When a surface Ga atom (bonded to 3 N, and to O of the adsorbate; level with the adsorbate-free surface's top heavy atom; Ga-N 1.85 to 1.98 Å, Ga-adsorbate O 1.89 Å) beside reacted hexafluoroacetylacetone (enol) (split into C5HF6O2 (on Ga and N) and H (on N)) on bare GaN(10-10) (coverage 1.01 per nm²) is calculated with HSE06 ΔSCF on r2SCAN+rVV10 geometries (remark: its lab check passed, but had no case like this; its calibration, in a metal, may not carry over; other products may be lower), the core-level Ga 2p3/2 binding energy (from the vacuum level of the adsorbate-free surface, calibrated to one measured line) is 1121.57 eV.

We ran rev-vdW-DF2 on Ir substituting for one Nb atom at a depth of 0.7 Å in Si-terminated NbSi2(10-12) and found that its height of Ir above the clean surface's top atoms is -1.03 Å, its displacement of Ir from the lattice site is 0.29 Å, its distance from Ir to the nearest Si is 2.42 Å, its distance from Ir to the nearest Nb is 3.01 Å, its Bader charge of Ir is -1.30 e and its largest displacement of a host atom is 0.43 Å.

When the reaction W(CO)2* + CO(g) → W(CO)3* at the added W atom (originally bonded to 4 W) on W(110) with an adatom (1.77 nm² cell) is calculated with rev-vdW-DF2//r2SCAN+rVV10 (remark: not checked against measurements; a state may be metastable), the reaction energy of the ligand's uptake is -2.24 eV.

When an Ni atom inserted into amorphous Al2SiO5 (charge +1, Fermi level at mid-gap, mean over cells' lowest sites) is calculated with r2SCAN (remark: not checked against measurements; a learned potential made the glass), the solution energy (against bulk Ni) is 1.52 eV and the solution energy (against a free Ni atom) is -3.07 eV.

We ran binary-encounter-Bethe (BEB) theory on G0W0 levels//ωB97X-D3(BJ) on gaseous InMe2(NCO) (name: (isocyanato)dimethylindium) (remark: not checked against measurements) and found that its electron-impact ionization rate coefficient (Maxwellian electrons, kT = 2 eV) is 3.1e-16 m³/s, its electron-impact ionization rate coefficient (Maxwellian electrons, kT = 3 eV) is 2.6e-15 m³/s, its electron-impact ionization rate coefficient (Maxwellian electrons, kT = 5 eV) is 1.8e-14 m³/s and its electron-impact ionization rate coefficient (Maxwellian electrons, kT = 10 eV) is 9.9e-14 m³/s.

When a Ga atom (bonded to 4 O at 1.82 to 1.92 Å) in amorphous In-Ga oxide (In:Ga = 2:1) (defect-free, quenched sample 3) is calculated with LAK on r2SCAN geometries (remark: such values missed their lab check; a learned potential made the glass), the quadrupole coupling C_Q of ⁷¹Ga is 20.8 MHz.

When iridium incorporated on the barium sublattice (IrBa) in rhombohedral BaTiO3 (with the pure elements as reservoirs) is calculated with r2SCAN with HSE06 band edges (remark: not checked against measurements), the formation energy with Fermi level in mid gap is 8.32 eV and the most stable charge with Fermi level in mid gap is 1 e.

We ran harmonic transition-state theory on RPBE//rev-vdW-DF2 on SiH3Cl* → SiH2Cl* + H* on Ru/Si-terminated CsCl-type RuSi(110) with 14.4 Si/nm² preadsorbed (0.97 nm² cell) (remark: the reactant is unbound in this method, so this means little) and found that its log10 of the forward rate constant in s⁻¹ (200 °C) is 2.2, its log10 of the forward rate constant in s⁻¹ (300 °C) is 3.8 and its log10 of the forward rate constant in s⁻¹ (400 °C) is 4.9.

When a surface F atom (bonded to C of the adsorbate; 1.7 Å above the adsorbate-free surface's top heavy atom) beside reacted CH2 (turned into CH2F (with F from the slab, on Al)) on α-Al2O3 with a fluorinated (0001) facet carrying bridging fluorine at an areal density of 15.3 nm⁻² (coverage 0.73 per nm²) is calculated with r2SCAN+rVV10 (remark: other products may be lower), the bond length F-C (to the adsorbate) is 1.40 Å.

When an ordered monolayer of the phosphonic acid C6H7O3P (R-PO(OH)2 → RPO3H* + ½ H2, R = phenyl) on bare ZrN(100) is calculated with rev-vdW-DF2 (remark: not checked against measurements; a small difference, which magnifies errors), the reaction energy per added molecule (on going from 3.18 to 3.82 per nm², negative if favourable) is -4.3 eV and the reaction energy per added molecule (on going from 3.82 to 4.77 per nm², negative if favourable) is -4.0 eV.

We ran r2SCAN ΔSCF on HSE06 geometries on a Si atom (bonded to 4 C at 1.87 to 1.96 Å; 2.5 Å from the defect's centre; 0.7 Å into the 4H-SiC from the interface at the Si face (0001) of 4H-SiC) at interstitial H (charge +1; 1.1 Å into the amorphous SiO2 from the interface at the Si face (0001) of 4H-SiC) in a stack of nitrided SiO2 on the polar faces of 4H-SiC (remark: atoms' shifts narrowly missed their lab check; one small model of the interface; the frozen core made Si's shifts 12% too large in test molecules) and found that its core-level Si 2p binding-energy shift (relative to the same atom without the defect) is 0.65 eV.

When an In atom (bonded to 7 O; to 6 O without the defect; 3.41 Å from the defect) at an O vacancy with two H 3.9 and 4.1 Å away (charge 0; as two H on metals; the missing O was bonded to 3 Ga; the metals nearest to the vacant site are Ga at 2.1 Å, Ga at 2.1 Å, Ga at 2.8 Å, Ga at 2.9 Å and Ga at 2.9 Å) in amorphous ternary oxide containing indium and gallium in a mole ratio of 1 to 5 is calculated with LAK on r2SCAN geometries (remark: such values missed their lab check, which had only other elements; a learned potential made the glass; includes a lasting rearrangement of the glass; the sign means little, as η is near 1), the quadrupole coupling C_Q of ¹¹⁵In is 181 MHz.